r2SCAN+rVV10 run on bare (001) surface of monoclinic ZrO2, surface O atom (bonded to 3 Zr; 1.7 Å below the surface's top heavy atom; one of 4 alike) (remark: the surface is metastable, as it has a lower form) finished: smallest bonded O–Zr distance = 1.97 Å, max. O-Zr bond distance = 2.23 Å